Compound  Space group  System  Theory  Remark  Ionization potential [eV]
KPF6  R-3  (11-20)-oriented surface, 14.6 Å thick layer  r2SCAN  -  9.7
FeSO4  Pmn2_1  (100)-oriented surface, 11.9 Å thick layer  HISS  not the ground state  8.2
ScCuOS  R-3m  (11-20)-oriented surface, 9.0 Å thick layer  HISS  -  5.9
Pb3Sn2Se5  -  thin (010)-oriented layer, thickness ≈ 9 Å, indexed as {100} in the underlying cubic cell  r2SCAN  -  4.3
Cs2CaClI3  Immm  (100)-oriented surface, 10.7 Å thick layer  mBEEF  -  5.9
UBi2O6  P-3m1  (11-20)-oriented surface, 5.8 Å thick layer  PBEsol  -  5.2
Rb5H3Cl2  C2/m  (100) surface, 6.2 Å film  HSE06  -  4.1
MgHgZnS3  Imm2  (010)-oriented surface, 4.0 Å thick layer  SG4  -  5.8